{"compound": "Pca2_1 Hf0.5Zr0.5O2 (001) slab in vacuum (6 cation layers)", "system": "polar axis c, Hf and Zr in alternate planes, 1×2 cell, with 2 × (OH⁻ added on the positive face and H⁺ added on the negative face), doped with 1 Ta for Hf and 1 N for O per 53 Å² cell, dopants in the middle layers", "method": "r2SCAN+rVV10", "remark": "not checked against measurements", "nearest Ta–N separation [angstrom]": 2.16, "mean change in the vectors of bonds distant from the dopant sites [angstrom]": 0.02}